Computed values

compound	system	theory	remark	result
TiN(111) covered by a complete O layer continuing the N sublattice, with H on one third of the O atoms	reaction OH* + EtOH → OEt* + H2O (EtOH = ethanol), in-plane cell area 0.93 nm²	RPBE//r2SCAN+rVV10	not checked against measurements	energy change of reaction from isolated reactants to adsorbed products -0.06 eV; ΔE, separated reactants → separated products 0.13 eV; desorption energy E$_{des}$ of the gas-phase product 0.20 eV
*(CH$_3$)$_3$CNH$_2$ + *O → *CH$_3$C(CH$_2$)(CH$_3$)NH$_2$ + *OH on Mo(110)	-	optB88-vdW//rev-vdW-DF2	not checked against measurements	reaction energy relative to isolated adsorbed species, without coadsorbate interactions 0.64 eV
the reaction CH3CH* → CH3* + CH* on Al/Co-terminated CoAl(110)	-	rev-vdW-DF2	not checked against measurements	reaction energy relative to isolated adsorbed species, without coadsorbate interactions -0.19 eV
surface-fluorinated monoclinic HfO$_2$($\bar{1}$11) (F coverage: 18.3 atoms/nm²)	ligand transfer F* + AlCl(CH3)2 → CH3* + AlFCl(CH3), which hands CH3 to a top Hf atom (originally bonded to 5 F and 3 O; already with 2 CH3 in place of as many F), 1.31 nm² slab cell	rev-vdW-DF2//r2SCAN+rVV10	not checked against measurements; a surface atom is also pulled from its site; the starting surface has a lower form; the surface is metastable, as it has a lower form	E$_{rxn}$, isolated reactants to isolated products 0.77 eV; reaction energy to the adsorbed products, referenced to the separated reactants, excluding desorption -1.06 eV; desorption energy of the product molecule 1.83 eV